[HSE] L12 AlCu3 in #221: mean atomic volume = 12 Å³/atom
[BEEF-vdW] SrCd2PtPb in I4mm, on the lattice of SrMg2PtPb: mean density of states in a window of roughly ±0.2 eV centred on EF = 0.526 states/eV per atom